DFT results

TiNbMoCo (space group Imm2); SCAN+rVV10; DOS near EF (about ±0.2 eV) 1.061 states/eV per atom; average vF 3.005 10⁵ m/s
Fe4Co4Ni5 (space group I4/m), (100) surface, 4.5 Å film; PBEsol; DOS near EF (about ±0.2 eV) 1.216 states/eV per atom; spin polarisation of the electronic states near the Fermi level -69.21 %; maximum site-projected spin moment 3.118 μ_B
V5Mo4 (space group I4/mmm); optPBE-vdW; DOS near EF (about ±0.2 eV) 0.896 states/eV per atom
Mg2HfZn3 (space group P4/mmm, no. 123); rev-vdW-DF2; DOS near EF (about ±0.2 eV) 0.390 states/eV per atom
Mn3FeNi2 (space group P4/mmm, no. 123); r2SCAN (remark: doubtful: it relaxed to a cell whose proportions differ from the given one's by over 8%); DOS near EF (about ±0.2 eV) 0.431 states/eV per atom; spin polarisation of the electronic states near the Fermi level -34.07 %; Hill-averaged shear modulus GH 81.92 GPa; Young's modulus (Voigt–Reuss–Hill average) 204.0 GPa; elastic tensor component C11 231.3 GPa; elastic tensor component C12 88.94 GPa
Cr3Rh7 (space group C2/m); vdW-DF-cx (remark: not the ground state); DOS near EF (about ±0.2 eV) 1.039 states/eV per atom; spin polarisation of the electronic states near the Fermi level 25.53 %; maximum site-projected spin moment 1.815 μ_B
Hf5Mn4Fe (space group P4/mmm); r2SCAN; DOS near EF (about ±0.2 eV) 1.218 states/eV per atom; spin polarisation of the electronic states near the Fermi level -48.36 %; maximum site-projected spin moment 3.299 μ_B
SrCu3 (space group R-3m, no. 166), (11-20) surface, film thickness 6.2 Å; TASK; DOS near EF (about ±0.2 eV) 0.297 states/eV per atom
LaNi2BiAs (space group P4/nmm, no. 129), (100) surface, film thickness 8.8 Å; PBEsol (remark: doubtful: the cells may differ in a second way, such as a distortion that only some of them made, so their differences needn't come from the stated change); DOS near EF (about ±0.2 eV) 0.681 states/eV per atom
SrIr2Si2 (space group P4/nmm), (100) surface, 6.2 Å film; SCAN+rVV10; DOS near EF (about ±0.2 eV) 0.454 states/eV per atom
Mn3Pt (space group Pm-3m, no. 221), (111) surface, film thickness 8.3 Å; PBEsol (remark: doubtful); DOS near EF (about ±0.2 eV) 1.173 states/eV per atom; spin polarisation of the electronic states near the Fermi level -15.45 %; maximum site-projected spin moment 1.728 μ_B
CrIr (space group Pmma, no. 51), (100) surface, film thickness 6.3 Å; rMS-RPBEl (remark: doubtful); DOS near EF (about ±0.2 eV) 1.022 states/eV per atom; spin polarisation of the electronic states near the Fermi level 1.77 %; maximum site-projected spin moment 2.252 μ_B
Nb4Ru (space group C2/m), (001) surface, 8.5 Å film; r2SCAN+SOC; DOS near EF (about ±0.2 eV) 0.925 states/eV per atom
Au4Cu (space group I4/m, no. 87), (100) surface, film thickness 6.4 Å; vdW-DF-cx (remark: doubtful); DOS near EF (about ±0.2 eV) 0.322 states/eV per atom
CeTiGe (space group I4/mmm, no. 139), (001) surface, film thickness 7.9 Å; WC; DOS near EF (about ±0.2 eV) 3.251 states/eV per atom; spin polarisation of the electronic states near the Fermi level 46.42 %; maximum site-projected spin moment 0.741 μ_B
BaPd2Sb2 (space group P4/nmm, no. 129), (100) surface, film thickness 4.7 Å; HSE06; DOS near EF (about ±0.2 eV) 0.341 states/eV per atom
Ni2ZrGe2 (space group I4/mmm, no. 139), (100) surface, film thickness 5.7 Å; PBEsol; DOS near EF (about ±0.2 eV) 0.773 states/eV per atom
CaMgAl (space group P-62m, no. 189); WC (remark: doubtful); DOS near EF (about ±0.2 eV) 0.574 states/eV per atom
Co6Ga5Ge (space group Cmmm), (010) surface, 6.0 Å film; HSE06; DOS near EF (about ±0.2 eV) 0.232 states/eV per atom; spin polarisation of the electronic states near the Fermi level -29.87 %; maximum site-projected spin moment 1.761 μ_B
SrAu6Ge (space group R-3m, no. 166); v2-sregTM; DOS near EF (about ±0.2 eV) 0.328 states/eV per atom
IrB (space group Pnma, no. 62), (100) surface, film thickness 11.5 Å; r2SCAN; DOS near EF (about ±0.2 eV) 0.131 states/eV per atom
NaPoSe2 (space group I41/amd), (001) surface, 11.9 Å film; AM05; DOS near EF (about ±0.2 eV) 0.250 states/eV per atom
LaRhSi2 (space group P21/m, no. 11); optB88-vdW; DOS near EF (about ±0.2 eV) 0.649 states/eV per atom
Ti6CoCu5 (space group Cmm2, no. 35), (010) surface, film thickness 6.5 Å; r2SCAN; DOS near EF (about ±0.2 eV) 0.782 states/eV per atom